First-principles data

compound & space group & functional & remark & energy of mixing from Ni4TiSi3 and Pt4TiSi3 in the Cmm2 structure [meV/atom] \\
\hline
NiPt3TiSi3 & Cmm2 & HSE & doubtful: it includes the strain energy of another functional's geometry & 14.78 \\